Calculations on Ru(0001) with adsorbed CH3CH2I with r2SCAN+rVV10//rev-vdW-DF2 (remark: the same calculation in rev-vdW-DF2 missed its lab check on binding energies) yield an adsorption Gibbs free energy ΔG_ads(T, p) at T = 200 °C and p = 10 Pa, harmonic approximation of -0.43 eV, an adsorption Gibbs free energy ΔG_ads(T, p) at T = 300 °C and p = 10 Pa, harmonic approximation of -0.19 eV and an adsorption Gibbs free energy ΔG_ads(T, p) at T = 400 °C and p = 10 Pa, harmonic approximation of 0.05 eV. Calculations on Cl adatom on Mo(111) with optB88-vdW//rev-vdW-DF2 (remark: the same calculation in rev-vdW-DF2 missed its lab check on binding energies) yield an adsorption Gibbs free energy ΔG_ads(T, p) at T = 200 °C and p = 10 Pa, harmonic approximation of -3.42 eV, an adsorption Gibbs free energy ΔG_ads(T, p) at T = 300 °C and p = 10 Pa, harmonic approximation of -3.23 eV and an adsorption Gibbs free energy ΔG_ads(T, p) at T = 400 °C and p = 10 Pa, harmonic approximation of -3.03 eV. Calculations on SiHF3 adsorbed on Rh(111) with rev-vdW-DF2 (remark: this method missed its lab check on binding energies; some starts fell apart, so it may be short-lived) yield an adsorption Gibbs free energy ΔG_ads(T, p) at T = 200 °C and p = 10 Pa, harmonic approximation of 0.88 eV, an adsorption Gibbs free energy ΔG_ads(T, p) at T = 300 °C and p = 10 Pa, harmonic approximation of 1.09 eV and an adsorption Gibbs free energy ΔG_ads(T, p) at T = 400 °C and p = 10 Pa, harmonic approximation of 1.30 eV. With optB88-vdW//rev-vdW-DF2, we obtain for SiBr4 adsorbate on TaSi2(10-12), Si-terminated (remark: the same calculation in rev-vdW-DF2 missed its lab check on binding energies) an adsorption Gibbs free energy ΔG_ads(T, p) at T = 200 °C and p = 10 Pa, harmonic approximation of 0.64 eV, an adsorption Gibbs free energy ΔG_ads(T, p) at T = 300 °C and p = 10 Pa, harmonic approximation of 0.89 eV and an adsorption Gibbs free energy ΔG_ads(T, p) at T = 400 °C and p = 10 Pa, harmonic approximation of 1.14 eV.